Computed values

Within PBEsol, MnFe6Ge6 (No. 191) (uniaxially strained by +1% along [11-20]) is found to have an electronic density of states near the Fermi level (within about 0.4 eV) of 0.895 states/eV per atom, a spin polarisation near the Fermi level of -50.10 %, a largest local spin magnetic moment μ_spin of 3.587 Bohr magnetons, a strain energy of 0.840 meV/atom and a uniaxial stress (+ tensile, − compressive) of 2.069 GPa.

Within SevenNet-l3i5 (machine-learned potential), Ca3CuN2O (P4/mmm) (+1% uniaxial strain along [001]) is found to have an average volume per atom of 15.5 Å3/atom.

RbLiSe (No. 129) (+2.4% [100] uniaxial strain, lateral dimensions fixed) was studied in rev-vdW-DF2 (remark: without LO-TO splitting), where its highest phonon wavenumber at q = 0 (without LO–TO splitting) equals 360 cm^-1.

Fe5Si7 (I4mm) (-1% biaxial strain in the (001) plane) was studied in SevenNet-l3i5 (machine-learned potential), where its strain energy equals 1.802 meV/atom and its mean biaxial stress (tension positive) equals -2.383 GPa.

Within rVV10, ordered SnTaTe0.25Se0.75 (No. 107) (biaxially strained by -2% in the (001) plane) (remark: doubtful) is found to have a strain energy of 9.446 meV/atom.

Within WC, PtCu3Al (No. 44) (remark: doubtful: it includes the strain energy of another functional's geometry) is found to have a formation energy per atom of -0.36 eV/atom.

Within PBEsol, MgCu2-type GdAl2 is found to have an electronic density of states near the Fermi level (within about 0.2 eV) of 0.531 states/eV per atom, a spin polarisation near the Fermi level of -26.61 % and a largest local spin magnetic moment μ_spin of 6.923 Bohr magnetons.

Within GW (G0W0 from PBE), elemental silicon (No. 12) (biaxially strained by +3.6% in the (010) plane) is found to have a calculated direct band gap of 1.471 eV. In experiments on unstrained Si (phase not stated), the smallest direct gap is 3.4 eV (4 K).

C6Al2Cl10N2S4 (No. 2) (under an applied pressure of 3 GPa) was studied in HSE06+D3, where its calculated direct band gap equals 1.589 eV.

Within PBEsol, InAl5As5Sb (No. 8) (uniaxially strained by -0.8% along [010]) is found to have a calculated energy gap of 0.88 eV.

BaPdMnGa (R3m) was studied in PBEsol, where its elastic tensor component C12 equals 45.41 GPa, its elastic tensor component C13 equals 16.33 GPa, its elastic tensor component C33 equals 73.99 GPa, its elastic tensor component C44 equals 9.65 GPa, its largest local spin magnetic moment μ_spin equals 3.488 Bohr magnetons and its ν (Hill average) equals 0.303.

Within r2SCAN, Co4Pt5Cu (No. 123) (+3% biaxial strain parallel to (001), zero out-of-plane strain) is found to have a net spin moment of 1.03 Bohr magnetons per atom.

Within r2SCAN, ordered Cs0.4Na0.6Br (No. 12) is found to have an average volume per atom of 35.0 Å3/atom.

Within HSE06, HfGe3O8 (No. 9) is found to have a configurational energy (P2 ordering taken as zero) of 7.057 meV/atom.

Within OFR2, LaCo2 (Fd-3m) (no spin) is found to have an electronic density of states near the Fermi level (within about 0.2 eV) of 1.252 states/eV per atom.

RhCo2Ni2Al5 (No. 123) was studied in r2SCAN+SOC, where its calculated energy gap equals 0.00 eV.